Computed values

formula & symmetry & system & theory & remark & result \\
\hline
Ga2AlAsSb2 & I-4m2 & - & LDA & - & lowest zone-centre optic mode frequency (negative when imaginary) 60.08 cm^-1 \\
YFe$_2$GeSi & #107 & +1.5% equibiaxial strain in (001), other strain components zero & r2SCAN & doubtful: it relaxed to a cell whose proportions differ from the given one's by over 8% & lowest zone-centre optic mode frequency (negative when imaginary) 118.5 cm^-1 \\
SrZn3Al4 & P4/mmm & - & PBEsol & - & lowest zone-centre optic mode frequency (negative when imaginary) 89.85 cm^-1; phonon contribution to the basal-plane electrical resistivity at 300 K 7.424 μΩ cm; phonon-limited resistivity along the c axis at 300 K 24.08 μΩ cm; electron-phonon coupling constant λ 0.284; electron mean free path at 300 K 15.96 nm \\
BaSrNb$_2$O$_6$ & #225 & - & PET-OMat-S (machine-learned potential) & - & lowest zone-centre optic mode frequency (negative when imaginary) 65.25 cm^-1 \\
Pt$_5$Au & #123 & - & PBEsol & - & lowest zone-centre optic mode frequency (negative when imaginary) 47.18 cm^-1 \\
SiC & #156 & - & HSEsol & - & lowest zone-centre optic mode frequency (negative when imaginary) 170.8 cm^-1 \\
Ruddlesden-Popper Ba2SnO4 & I4/mmm & - & PBEsol & - & lowest zone-centre optic mode frequency (negative when imaginary) 86.73 cm^-1 \\
In$_4$PAsSb$_2$ & #160 & pressurized to 1.5 GPa & MACE-MPA-0+D3(BJ) (machine-learned potential) & - & lowest zone-centre optic mode frequency (negative when imaginary) 24.64 cm^-1 \\